First-principles data

According to PBEsol ΔSCF on r2SCAN+rVV10 geometries, a surface Ru atom (bonded to 9 Ru, and to O of the adsorbate; 1.2 Å below the adsorbate-free surface's top heavy atom) beside intact adsorbed O3 on Ru(0001)-(2×2) with 0.25 ML of O in hcp sites (θ = 0.99 nm⁻²) (remark: at best metastable, as a reacted form is lower) has an EB(Ru 3d5/2) (EF = 0, calibrated to one experimental line) of 279.96 eV and a binding energy offset of the ruthenium 3d5/2 photoemission peak from the substrate's own peak of -0.04 eV.